Calculated properties

At the DD-PBE0 on HSE06 geometries level, the La–W complex (LaHf–WHf) in monoclinic hafnium oxide (charge -2, spin 3/2, about C1 symmetry, nucleus: O with 1 Hf at 2.02 Å, 1 W at 2.03 Å and 1 La at 2.24 Å, 2.03 Å from the atom with the most spin) shows an isotropic ¹⁷O HFCC of 1.59 MHz, an anisotropic part b of the ¹⁷O hyperfine interaction (A∥ = a$_{iso}$ + 2b) of 1.78 MHz, a ¹⁷O NQCC of -2.81 MHz and a net unpaired spin inside the atomic Voronoi polyhedron of 0.107 electrons. According to DFT-r2SCAN, the C–vacancy complex (CS–VS) in molybdenite (molybdenum disulfide) (P6$_3$/mmc) (2H polytype, at the measured lattice, charge 0, C3v symmetry, atom: the defect's C, with 3 Mo as neighbours) has a largest wavenumber from the one-atom partial Hessian (rest of the lattice frozen) of 716 cm⁻¹, a single-atom vibrational frequency along the axis of intermediate stiffness with all other atoms frozen of 711 cm⁻¹ and an Einstein wavenumber along the softest principal axis (all other atoms fixed) of 478 cm⁻¹. At the DD-PBE0 + transition-state theory with r²SCAN prefactors level, H_i in a-Ga-Zn-O (Ga:Zn = 1:2) (156-atom sample no. 1) (remark: a learned potential made the glass; the activation energy is too high, to judge by measurements) shows a base-10 logarithm of the defect diffusivity in cm²/s at 100 °C in the +1 charge state of -16.9, a base-10 logarithm of the defect diffusivity in cm²/s at 200 °C in the +1 charge state of -13.7, a base-10 logarithm of the defect diffusivity in cm²/s at 300 °C in the +1 charge state of -11.6 and a base-10 logarithm of the defect diffusivity in cm²/s at 400 °C in the +1 charge state of -10.2. At the r²SCAN+rVV10 level, tetragonal P42/nmc ZrO$_2$ with Ho substituting 6.25% of the cation sites and charge-compensating vacancies on 1.56% of the O sites (stress-free, one quasi-random Zr30Ho2O63 cell) shows a ρ of 6.274 g/cm³ and an effective polar-mode frequency of 226 cm⁻¹. According to rev-vdW-DF2, ScBr$_3$ adsorbed on the mixed aluminum/scandium-terminated (111) face of Al$_3$Sc already covered with 3.4 CH$_3$CH(CH$_2$)CH$_3$ species per square nanometer (1.16 nm² cell) (remark: this method missed its lab check on clean surfaces; the layer rearranges into a higher form than its reference, and a lower one may exist) has an adsorption energy E$_{ads}$ (negative = bound) of -1.41 eV and a change in E$_{ads}$ with respect to the pristine surface (positive = less strongly bound) of 1.80 eV. At the r²SCAN+rVV10 level, wurtzite ZnO with Ca on 8.33% of the cation sites ((0001) film at -2% biaxial strain, one quasi-random Zn44Ca4O48 cell, lowest unconstrained path found for polarization reversal in 48 formula units) (remark: not checked against measurements) shows an activation barrier for ferroelectric switching of 64.9 meV per formula unit. According to r²SCAN+rVV10 on r²SCAN geometries, an extra Mo atom in amorphous TeO2 (charge 0, mean over cells' lowest sites) (remark: not checked against measurements; a learned potential made the glass) has an incorporation energy with respect to bulk Mo of -2.03 eV and a solution energy relative to an isolated Mo atom of -8.01 eV. According to DFT-r2SCAN, cubic rhodium silicide (P2$_1$3) (B20 structure, in tension along [110], other stresses relaxed) has a length of the most stretched Rh–Rh bond at 10.8% tensile strain of 3.202 Å, a length of the most stretched Rh–Rh bond at 11.1% tensile strain of 3.226 Å, a length of the most stretched Rh–Rh bond at 11.5% tensile strain of 3.160 Å, a length of the most stretched Rh–Rh bond at 12.5% tensile strain of 3.278 Å, a length of the most stretched Rh–Rh bond at 12.8% tensile strain of 3.339 Å and a length of the most stretched Rh–Rh bond at 13.1% tensile strain of 3.368 Å. At the DFT-r2SCAN level, single hydrogen atom at an oxygen vacancy site in amorphous In-Sn-Zn oxide, cation ratio In:Sn:Zn = 1:1:1 (charge 0, with H bonded to Zn at 1.95 Å, Sn at 1.96 Å, Sn at 2.09 Å, and 2.49 Å from the nearest O) (remark: a learned potential made the glass) shows a q$_{Bader}$(H) of -0.50 e. According to r²SCAN+rVV10, SiHMe3 adsorbed on fluorinated rutile TiO2(110), with 5.2 terminal F and 5.2 bridging F per nm² (coverage 0.87 per nm², reacted: split into SiC2H6F2 (with F2 from the surface, unbound) and CH4 (unbound), 1 Si-H and 1 Si-C bonds opened and 1 C-H bond formed) (remark: not checked against measurements; electrons probably enter the slab's conduction band, so it's sensitive to the cell and method; depends on the slab's thickness; the surface is metastable, as it has a lower form; other products may be lower) has a reactive chemisorption energy, gas-phase reference (negative = exothermic) of -3.32 eV. At the rev-vdW-DF2 level, the band of the bend of CH bonded to two C and Pt (the 2nd highest in wavenumber of 5 such; one mode per cell) at the reacting site after the step Pt(MeCp)Me3 → C9H15Pt* + H* (Pt(MeCp)Me3 dissociates at a C-H bond of the ring's methyl) on Ru(0001), with a quarter layer of O in hcp hollows (2×2) (1.0 nm² cell) (remark: not checked against measurements; the product may have lower forms) shows an IR band intensity per simulation cell (electric field along the surface normal) of 0.0 km/mol. According to r²SCAN+rVV10, a platinum adatom on tungsten (100) (remark: the slab's magnetism may be an artefact) has an energy change when the adatom swaps with a surface atom of 0.654 eV. At the LDA on r²SCAN+rVV10 geometries level, a shorted capacitor of polar (Pca21) Hf0.5Zr0.5O2 (001) on Ti-ended TiN(111) and under RuAl(110) (8 cation planes thick, ordered alloy, rock-salt TiN and CsCl-type RuAl strained to fit the film, abrupt single-domain model, polarization counted from cubic fluorite, polarized away from the top interface) (remark: the same calculation in HSE06 missed its lab check; the film became distorted at an interface) shows an E$_C$ − E$_F$ at the interface that the polarisation points away from of 1.24 eV, a Φ$_n$ (P pointing toward the interface) of 0.26 eV, a hole SBH at the interface on the tail side of the polarization vector of 2.70 eV and a hole barrier height for polarization directed toward the interface of 3.68 eV. At the G0W0@ωB97X-D3(BJ)//ωB97X-D3(BJ) level, gaseous CHF2CF2CHF2 (name: 1,1,2,2,3,3-hexafluoropropane) shows a vertical ionization energy from occupied level 7 (counted from the HOMO, degenerate levels as one) of 19.3 eV and a vertical ionization energy from occupied level 8 (counted from the HOMO, degenerate levels as one) of 19.6 eV. At the RPBE level, Co (P63/mmc) (in uniaxial strain normal to (0001), lateral lattice held) (remark: not checked against measurements; in PBEsol an instability sets in before the peak) shows a theoretical strength in uniaxial strain, taken at the first true-stress peak of 32.6 GPa and an engineering strain corresponding to the ideal tensile strength of 24 %. At the DFT-PBEsol level, interstitial Cu in wurtzite BeO (P63mc) (in the lowest form on its migration path) (remark: a rival form or path lies close; the supercell may bias an open shell's anisotropy; not checked against measurements) shows a minimum principal component of the elastic dipole tensor for q = 0 (positive = expansive) of 19.4 eV, an intermediate eigenvalue of the elastic dipole tensor in charge state 0 (positive for lattice expansion) of 21.7 eV and a largest principal value of the elastic dipole tensor in charge state 0 (positive for lattice expansion) of 33.4 eV. At the HSE06 on r²SCAN geometries level, an In atom (with a share of the trapped electrons; neighbours O at 2.08, 2.25, 2.28, 2.28 and 2.29 Å; nearest metal In at 3.01 Å; 2.08 Å from the defect) at an O vacancy (charge 0; the missing O was bonded to 3 In and 1 Ga; nearest metals In at 2.0 Å, In at 2.1 Å, In at 2.1 Å, Ga at 2.3 Å and Ga at 4.0 Å) in amorphous In-Ga oxide (In:Ga = 2:1) (remark: such values missed their lab check, which had only other elements; a learned potential made the glass; it may ionize in a larger cell) shows a ¹¹⁵In NMR quadrupolar coupling parameter C_Q of -179 MHz and a η$_Q$ of 0.85. According to HSE06 on r²SCAN geometries, an In atom (neighbours O at 2.12, 2.14, 2.20, 2.20, 2.21 and 2.25 Å; nearest metal In at 3.19 Å; 5.07 Å from the defect) at an O vacancy with one H 4.2 Å away (charge 0; as H on metal; the missing O was bonded to 2 In and 1 Ga; the metals nearest to the vacant site are Ga at 1.9 Å, Zn at 1.9 Å, Zn at 2.3 Å, In at 3.1 Å and Ga at 3.8 Å) in amorphous indium gallium zinc oxide with an atomic ratio of In:Ga:Zn = 1:3:2 (remark: not checked against measurements; a learned potential made the glass; this method's Ga and In couplings were 30 to 70% too small in two measured radicals; the isotropic part lacks core polarization; this form is never the stable one in HSE06) has a Fermi contact term for ¹¹⁵In of 77.8 MHz, a ¹¹⁵In hyperfine coupling tensor principal component (smallest in magnitude) of 75.2 MHz, a ¹¹⁵In HFCC (intermediate-magnitude principal component) of 75.4 MHz and a largest-magnitude principal value of the ¹¹⁵In hyperfine tensor of 82.7 MHz. According to DFT-r2SCAN, an extra C atom in amorphous Ta50N32O18 (in one cell, at the most stable site, with nearby atoms Ta 2.13, Ta 2.17, Ta 2.17, Ta 2.18, Ta 2.38, Ta 2.41 Å away) (remark: a most stable site has a host atom moved to another place, and a lower one may have been missed; a learned potential made the glass) has a Bader effective charge of C of -1.89 e, an approximate partial volume of C of 5.0 Å³ and a largest shift in a host atom's position (one nitrogen atom) of 3.90 Å. According to DD-RSH-CAM, a Be dopant on a La site (BeLa) in rhombohedral lanthanum aluminate (remark: r2SCAN misplaces the host's 4f levels; a charge may not be stable; the carriers may be the host's own; the host's gap may be too wide; this method missed its lab check) has an ε(+/0) − E$_v$ of 1.29 eV and an E$_c$ − ε(+/0) of 5.12 eV. At the LAK on r²SCAN geometries level, an O atom (bonded to 1 In and 2 Zn at 1.88 to 2.09 Å) in amorphous InZnO_x (In/Zn = 1/1) (defect-free, quenched sample 7) (remark: such values missed their lab check; a learned potential made the glass) shows an oxygen-17 quadrupolar coupling C_Q of 1.86 MHz. At the DFT-r2SCAN level, a Zn atom (bonded to 4 O; 3.46 Å from the defect) at an O vacancy holding one H (charge -1; as H on metal; the missing O was bonded to 2 Ga and 1 Zn; nearest metals Ga at 1.4 Å, Ga at 1.6 Å, Zn at 1.7 Å, Zn at 3.2 Å and Zn at 3.3 Å) in amorphous GaZnO_x (Ga/Zn = 1/5) (remark: such values missed their lab check; a learned potential made the glass; it may ionize in a larger cell; metals trap two of the electrons, and in HSE06 such forms are almost never as stable as charge +1) shows an electric quadrupole interaction constant C_Q(⁶⁷Zn) of 19.1 MHz and a η$_Q$ of 0.31. At the DFT-r2SCAN level, an O atom (bonded to 3 Ga; 3.55 Å from the defect) at interstitial H (charge -1; as a hydroxyl; nearest metals Ga at 2.4 Å, Ga at 2.5 Å, Ga at 2.6 Å, Ga at 2.6 Å and Ga at 2.9 Å) in amorphous Ga2O3 (remark: not checked against measurements; a learned potential made the glass; metals trap two of the electrons; includes a lasting rearrangement of the glass; without the cell's charged background, about 0.2 eV higher per unit of positive charge; with the core hole its sign may differ) shows an initial-state O 1s core-level binding energy shift relative to the O average in the defect-free film of 0.42 eV and a change in the atom's initial-state O 1s binding energy on introducing the defect of -0.07 eV. According to optB88-vdW//rev-vdW-DF2, the reaction Ti(N(CH3)2)2Cl2* + H* → Ti(N(CH3)2)2Cl* + HCl* on Si-terminated C49-TiSi2(021) (axes a < c < b) (remark: the same calculation in rev-vdW-DF2 missed its lab check) has an energy barrier measured from the isolated adsorbed reactants of 1.51 eV.